Computed values

1. NaKPdC2 (space group P3m1, No. 156): r2SCAN meta-GGA electron effective mass 0.32 electron masses